Simulation summary

monoclinic Ca4Pd2Ga3 (C2/m) by DFT-r2SCAN => volume-normalised absorption cross-section of a small spherical particle in water over 400–700 nm 33 μm²/μm³, volume-normalised absorption cross-section of a small spherical particle in water over 700–1350 nm 5.2 μm²/μm³
tetragonal La2MgAg3In4 (P-4m2) by DFT-r2SCAN => volume-normalised absorption cross-section of a small spherical particle in water over 400–700 nm 20 μm²/μm³, volume-normalised absorption cross-section of a small spherical particle in water over 700–1350 nm 6.8 μm²/μm³
monoclinic Sr2Ag (C2/m) by DFT-r2SCAN => volume-normalised absorption cross-section of a small spherical particle in water over 400–700 nm 62 μm²/μm³, volume-normalised absorption cross-section of a small spherical particle in water over 700–1350 nm 6.6 μm²/μm³
orthorhombic CsPb2F7 (Cmmm) by DFT-r2SCAN => volume-normalised absorption cross-section of a small spherical particle in water over 400–700 nm 1.5 μm²/μm³, volume-normalised absorption cross-section of a small spherical particle in water over 700–1350 nm 30 μm²/μm³
RhNb3S6 (P6322) by DFT-r2SCAN => volume-normalised absorption cross-section of a small spherical particle in water over 400–700 nm 11 μm²/μm³, volume-normalised absorption cross-section of a small spherical particle in water over 700–1350 nm 6.2 μm²/μm³
ScZrGa2 (Amm2) by DFT-r2SCAN => volume-normalised absorption cross-section of a small spherical particle in water over 400–700 nm 18 μm²/μm³, volume-normalised absorption cross-section of a small spherical particle in water over 700–1350 nm 6.9 μm²/μm³
orthorhombic Ti6Fe5Ru (Immm) by DFT-r2SCAN => volume-normalised absorption cross-section of a small spherical particle in water over 400–700 nm 6.5 μm²/μm³, volume-normalised absorption cross-section of a small spherical particle in water over 700–1350 nm 2.4 μm²/μm³
tetragonal TaAuZn2 (P4/mmm) by DFT-r2SCAN => volume-normalised absorption cross-section of a small spherical particle in water over 400–700 nm 17 μm²/μm³, volume-normalised absorption cross-section of a small spherical particle in water over 700–1350 nm 5.0 μm²/μm³
MgPd6In5 (Cmmm) by DFT-r2SCAN => volume-normalised absorption cross-section of a small spherical particle in water over 400–700 nm 33 μm²/μm³, volume-normalised absorption cross-section of a small spherical particle in water over 700–1350 nm 1.8 μm²/μm³
tetragonal La3Pd2B2N3 (I4/mmm) by DFT-r2SCAN => volume-normalised absorption cross-section of a small spherical particle in water over 400–700 nm 18 μm²/μm³, volume-normalised absorption cross-section of a small spherical particle in water over 700–1350 nm 17 μm²/μm³
Nb4AgGaC2 (P-6m2) by DFT-r2SCAN => volume-normalised absorption cross-section of a small spherical particle in water over 400–700 nm 13 μm²/μm³, volume-normalised absorption cross-section of a small spherical particle in water over 700–1350 nm 5.3 μm²/μm³
orthorhombic Mg2Ag7Zn2 (Imm2) by DFT-r2SCAN => volume-normalised absorption cross-section of a small spherical particle in water over 400–700 nm 19 μm²/μm³, volume-normalised absorption cross-section of a small spherical particle in water over 700–1350 nm 1.4 μm²/μm³
rhombohedral Ba3Y3ScTe8 (R-3m) by r²SCAN+rVV10 => volume-normalised absorption cross-section of a small spherical particle in water over 400–700 nm 5.7 μm²/μm³, volume-normalised absorption cross-section of a small spherical particle in water over 700–1350 nm 9.2 μm²/μm³
SrIrPdGe2 (P4/nmm) by DFT-r2SCAN => volume-normalised absorption cross-section of a small spherical particle in water over 400–700 nm 29 μm²/μm³, volume-normalised absorption cross-section of a small spherical particle in water over 700–1350 nm 4.7 μm²/μm³
orthorhombic Ti3PtO (Cmcm) by DFT-r2SCAN => volume-normalised absorption cross-section of a small spherical particle in water over 400–700 nm 15 μm²/μm³, volume-normalised absorption cross-section of a small spherical particle in water over 700–1350 nm 4.2 μm²/μm³
monoclinic BaGaBi2 (C2/c) by r²SCAN+rVV10 => volume-normalised absorption cross-section of a small spherical particle in water over 400–700 nm 12 μm²/μm³, volume-normalised absorption cross-section of a small spherical particle in water over 700–1350 nm 4.7 μm²/μm³
tetragonal Sr2YAu4Ga3 (P-4m2) by DFT-r2SCAN => volume-normalised absorption cross-section of a small spherical particle in water over 400–700 nm 23 μm²/μm³, volume-normalised absorption cross-section of a small spherical particle in water over 700–1350 nm 5.7 μm²/μm³
monoclinic BaCu2Zn2 (C2/c) by DFT-r2SCAN => volume-normalised absorption cross-section of a small spherical particle in water over 400–700 nm 26 μm²/μm³, volume-normalised absorption cross-section of a small spherical particle in water over 700–1350 nm 5.6 μm²/μm³
cubic VW2Cr (Fm-3m) by DFT-r2SCAN => volume-normalised absorption cross-section of a small spherical particle in water over 400–700 nm 9.7 μm²/μm³, volume-normalised absorption cross-section of a small spherical particle in water over 700–1350 nm 4.2 μm²/μm³
orthorhombic MgZrIn2 (Cmmm) by DFT-r2SCAN => volume-normalised absorption cross-section of a small spherical particle in water over 400–700 nm 13 μm²/μm³, volume-normalised absorption cross-section of a small spherical particle in water over 700–1350 nm 5.1 μm²/μm³
orthorhombic Y3PdCu3 (Imm2) by DFT-r2SCAN => volume-normalised absorption cross-section of a small spherical particle in water over 400–700 nm 26 μm²/μm³, volume-normalised absorption cross-section of a small spherical particle in water over 700–1350 nm 4.4 μm²/μm³
tetragonal Pd5Cu2Au (I4/mmm) by DFT-r2SCAN => volume-normalised absorption cross-section of a small spherical particle in water over 400–700 nm 19 μm²/μm³, volume-normalised absorption cross-section of a small spherical particle in water over 700–1350 nm 3.9 μm²/μm³
orthorhombic LaPtGe2 (Immm) by DFT-r2SCAN => volume-normalised absorption cross-section of a small spherical particle in water over 400–700 nm 13 μm²/μm³, volume-normalised absorption cross-section of a small spherical particle in water over 700–1350 nm 5.8 μm²/μm³
orthorhombic Au3In2Bi (Cmcm) by DFT-r2SCAN => volume-normalised absorption cross-section of a small spherical particle in water over 400–700 nm 13 μm²/μm³, volume-normalised absorption cross-section of a small spherical particle in water over 700–1350 nm 2.5 μm²/μm³